First-principles data

Within r2SCAN on r2SCAN+rVV10 geometries, a surface Cu atom (bonded to H and 9 Cu, and to B of the adsorbate; 0.1 Å above the adsorbate-free surface's top heavy atom) beside the adsorbed product of the step BH3 → BH2* + H* on clean Cu(111) (coverage 1.14 per nm²) (remark: the product may have lower forms) is found to have a ground-state q_Bader(Cu) of 0.09 e and a Bader charge on Cu in the core-hole state, including the charge of the hole of 0.60 e.
A surface Cu atom (bonded to 2 O, and to Cl of the adsorbate; level with the adsorbate-free surface's top heavy atom) beside reacted Si2Cl6 (split into Cl4Si2 (on Cu and O) and 2 × Cl (on Cu)) on bare (111) face of Cu₂O (coverage 0.81 per nm²) was studied in r2SCAN on r2SCAN+rVV10 geometries (remark: another termination may be more stable; the surface is metastable, as it has a lower form; other products may be lower), where its ground-state q_Bader(Cu) equals 0.65 e.